DFT results

VAuBe$_4$ (P$\bar{3}$m1) was studied in r²SCAN, where its ρ equals 7.67 g/cm^3, its decomposition energy (negative if stable) equals -18 meV/atom, its cohesive energy E$_c$ equals 4.09 eV per atom and its total density of states (TDOS) at E$_F$ equals 0.43 per eV per atom.
HgZn$_3$Se$_4$ (I$\bar{4}$2m) was studied in r²SCAN, where its ρ equals 6.10 g/cm^3, its decomposition energy (negative if stable) equals 10 meV/atom and its cohesive energy E$_c$ equals 2.57 eV per atom.
Within r2SCAN+D4, ZrTiTe$_4$ (P2/m) is found to have a ρ of 6.08 g/cm^3, a decomposition energy (negative if stable) of 15 meV/atom and a total density of states (TDOS) at E$_F$ of 0.32 per eV per atom.
Ba$_2$GeBr$_6$ (P31m) was studied in r2SCAN+rVV10, where its ρ equals 4.85 g/cm^3, its decomposition energy (negative if stable) equals 19 meV/atom and its cohesive energy E$_c$ equals 3.81 eV per atom.
rhombohedral CaUO$_4$ was studied in r²SCAN, where its ρ equals 7.44 g/cm^3 and its cohesive energy E$_c$ equals 6.63 eV per atom. When CaUO4 (R-3m) is measured, the density is 7.45 g/cm³.
NbS$_2$F$_2$ (P$\bar{1}$) was studied in r2SCAN+D4, where its ρ equals 3.85 g/cm^3 and its decomposition energy (negative if stable) equals 16 meV/atom.
MgP$_2$O$_6$ (C2/c) was studied in r2SCAN+rVV10, where its ρ equals 2.91 g/cm^3, its decomposition energy (negative if stable) equals 6 meV/atom and its cohesive energy E$_c$ equals 5.52 eV per atom. In experiments on MgP2O6 (amorphous), the density is 2.43 g/cm³ (melt-quenched glass).
SrAlSiH (P3m1) was studied in r²SCAN, where its ρ equals 3.12 g/cm^3, its decomposition energy (negative if stable) equals -54 meV/atom and its cohesive energy E$_c$ equals 3.62 eV per atom.
double perovskite La$_2$MgTiO$_6$ was studied in r²SCAN, where its ρ equals 6.06 g/cm^3, its decomposition energy (negative if stable) equals -29 meV/atom and its cohesive energy E$_c$ equals 6.70 eV per atom.
Within r²SCAN, SrTa$_2$O$_6$ (Pnma) is found to have a ρ of 7.63 g/cm^3, a decomposition energy (negative if stable) of -30 meV/atom and a cohesive energy E$_c$ of 7.16 eV per atom.
Within vdW-DF-cx, SrHgTeS (Cmc2$_1$) is found to have a ρ of 6.47 g/cm^3 and a decomposition energy (negative if stable) of 105 meV/atom.
β-KTe (P6$_3$/mmc) was studied in r2SCAN+rVV10, where its ρ equals 3.41 g/cm^3, its decomposition energy (negative if stable) equals 17 meV/atom and its cohesive energy E$_c$ equals 2.71 eV per atom.
Hf$_2$NS (P6$_3$/mmc) was studied in GGA-PBEsol, where its ρ equals 11.95 g/cm^3 and its total density of states (TDOS) at E$_F$ equals 0.40 per eV per atom.
Within r²SCAN, PdAsP (Cc) is found to have a ρ of 6.38 g/cm^3, a decomposition energy (negative if stable) of 28 meV/atom and a cohesive energy E$_c$ of 3.84 eV per atom.
Within r²SCAN, Zn(OH)F (Pmn2$_1$) is found to have a ρ of 4.67 g/cm^3, a decomposition energy (negative if stable) of 9 meV/atom and a cohesive energy E$_c$ of 3.67 eV per atom.
SrPo$_6$Te$_2$ (P2$_1$) was studied in r²SCAN, where its ρ equals 7.65 g/cm^3, its decomposition energy (negative if stable) equals 44 meV/atom and its cohesive energy E$_c$ equals 2.58 eV per atom.
Within r2SCAN+rVV10, AgZnMoO4(OH) (Pnma) is found to have a ρ of 5.34 g/cm^3, a decomposition energy (negative if stable) of 10 meV/atom and a cohesive energy E$_c$ of 4.60 eV per atom.
Ba$_3$La$_2$Ge$_3$ (P6$_3$/mcm) was studied in r²SCAN, where its ρ equals 5.34 g/cm^3, its cohesive energy E$_c$ equals 3.84 eV per atom and its total density of states (TDOS) at E$_F$ equals 0.158 per eV per atom.
Within optB86b-vdW, Ge$_2$Sb$_2$Se$_5$ (P$\bar{3}$m1) is found to have a ρ of 5.64 g/cm^3 and a total density of states (TDOS) at E$_F$ of 0.012 per eV per atom.
Within GGA-PBE, NaLi$_4$ (R$\bar{3}$m) is found to have a ρ of 0.72 g/cm^3, a decomposition energy (negative if stable) of 38 meV/atom, a cohesive energy E$_c$ of 1.46 eV per atom and a total density of states (TDOS) at E$_F$ of 0.47 per eV per atom.
Within r2SCAN+rVV10, InBF$_4$ (P$\bar{4}$3m) is found to have a ρ of 3.37 g/cm^3, a decomposition energy (negative if stable) of 57 meV/atom and a cohesive energy E$_c$ of 4.76 eV per atom.
ZrSiTe (P4/nmm) was studied in GGA-PBE, where its ρ equals 5.86 g/cm^3, its decomposition energy (negative if stable) equals -37 meV/atom, its cohesive energy E$_c$ equals 5.21 eV per atom and its total density of states (TDOS) at E$_F$ equals 0.25 per eV per atom. As measured, it has a density of 6.309 g/cm³ (tetragonal, X-ray density from lattice parameters).
Within r2SCAN+rVV10, K$_2$NaPtGe$_4$ (Pmmn) is found to have a ρ of 4.63 g/cm^3, a decomposition energy (negative if stable) of 54 meV/atom, a cohesive energy E$_c$ of 3.45 eV per atom and a total density of states (TDOS) at E$_F$ of 0.28 per eV per atom.
hexagonal BaCl$_2$ was studied in r2SCAN+rVV10, where its ρ equals 4.00 g/cm^3, its decomposition energy (negative if stable) equals -2890 meV/atom and its cohesive energy E$_c$ equals 4.64 eV per atom. Measurements on BaCl2 (Pnma) find a density of 3.9 g/cm³ (298 K) and a cohesive energy of 4.42 eV per atom (heats of formation).
BaSeS (Cc) was studied in r2SCAN+rVV10, where its ρ equals 4.41 g/cm^3, its decomposition energy (negative if stable) equals 33 meV/atom and its cohesive energy E$_c$ equals 4.31 eV per atom.
Within r²SCAN, Sr7Ge2Te2S7 (Pmn21) is found to have a ρ of 4.13 g/cm^3, a decomposition energy (negative if stable) of 20 meV/atom, a cohesive energy E$_c$ of 4.44 eV per atom and a total density of states (TDOS) at E$_F$ of 0.00 per eV per atom.
Within r²SCAN, TiTa2Ge2 (P4/mbm) is found to have a ρ of 11.36 g/cm^3, a decomposition energy (negative if stable) of 66 meV/atom, a cohesive energy E$_c$ of 6.11 eV per atom and a total density of states (TDOS) at E$_F$ of 0.26 per eV per atom.
Sn$_4$P$_3$ (R$\bar{3}$m) was studied in r²SCAN, where its ρ equals 5.78 g/cm^3, its decomposition energy (negative if stable) equals 14 meV/atom, its cohesive energy E$_c$ equals 3.32 eV per atom and its total density of states (TDOS) at E$_F$ equals 0.24 per eV per atom. When it is measured, the density is 5.87 g/cm³ (As3Sn4 type, X-ray diffraction).
Li2ZrN2 (P-3m1) was studied in r²SCAN, where its ρ equals 4.37 g/cm^3, its decomposition energy (negative if stable) equals -114 meV/atom and its cohesive energy E$_c$ equals 5.00 eV per atom.
TiGePo (I4/mmm) was studied in r2SCAN+rVV10, where its ρ equals 8.01 g/cm^3, its decomposition energy (negative if stable) equals 73 meV/atom, its cohesive energy E$_c$ equals 4.24 eV per atom and its total density of states (TDOS) at E$_F$ equals 0.12 per eV per atom.
Ba$_3$RhN$_3$ (Cmcm) was studied in GGA-PBEsol, where its ρ equals 6.50 g/cm^3 and its total density of states (TDOS) at E$_F$ equals 0.51 per eV per atom.
NaLi2AlF6 (R-3) was studied in r2SCAN+rVV10, where its ρ equals 2.89 g/cm^3, its decomposition energy (negative if stable) equals 27 meV/atom and its cohesive energy E$_c$ equals 4.81 eV per atom.